Within r2SCAN+U, Ba8Mn13Pt3O40 in P2/m (remark: the magnetic order is undecided) is found to have a largest atomic moment of 2.70 μB, a magnetisation of 0.38 T and a lead of parallel spins over the best other order of -31 meV per magnetic atom.
Within r2SCAN meta-GGA, LiCo4Se4 in Pmm2 is found to have a largest atomic moment of 2.10 μB, a magnetisation of 0.00 T, a size of the spin polarisation at Fermi level of 0.0 % and a lead of parallel spins over the best other order of -19 meV per magnetic atom.
Within r2SCAN meta-GGA, VF3 in Im-3 is found to have a largest atomic moment of 1.55 μB, a magnetisation of 0.45 T and a lead of parallel spins over the best other order of 8 meV per magnetic atom.
MgTiMo2O6 in Imm2 was studied in HSE06 hybrid DFT, where its largest atomic moment equals 1.51 μB, its magnetisation equals 0.00 T and its lead of parallel spins over the best other order equals -94 meV per magnetic atom.